DFT results

formula & symmetry & theory & hot-electron lifetime at 2 eV (G0W0) [fs] & G₀W₀ IMFP for 2 eV electrons [nm] & G₀W₀ IMFP for 5 eV electrons [nm] & inelastic lifetime τ of 2 eV holes in the G0W0 approximation [fs] & G0W0 hole inelastic mean free path at 2 eV [nm] \\
\hline
ZrCuSn & Pnma & G₀W₀@r²SCAN & 5.4 & 1.6 & 0.6 & 7.4 & 2.6 \\